{"compound": "C dangling bond (backed by three Si, a C adatom over a second-layer C) with P in place of the C near the interface of SiO2 on the polar faces of 4H-SiC", "system": "depth 0.4 Å from interface 1 into amorphous SiO₂, 4H-SiC Si face (0001)", "method": "TASK", "remark": "one site in one model; shallow levels aren't counted", "equilibrium charge state for E_F = E_VBM of 4H-SiC [e]": 2, "stable charge state at the CBM of 4H-SiC [e]": 0.00}